Calculated properties

With PBEsol, we obtain for NiHg$_{4}$ [Im$\bar{3}$m] (remark: without LO-TO splitting) an ω$_{max}$(Γ) of 222 cm-1. Calculations on hcp Cu [P6$_{3}$/mmc] with PBE (remark: without LO-TO splitting) yield an ω$_{max}$(Γ) of 234 cm-1. With vdW-DF-C09, we obtain for ScBi$_{2}$AlO$_{6}$ [R3] (remark: without LO-TO splitting) an ω$_{max}$(Γ) of 590 cm-1. With SevenNet-l3i5 (machine-learned potential), we obtain for ZrMoN2 [P-3m1] (remark: without LO-TO splitting) an ω$_{max}$(Γ) of 408 cm-1.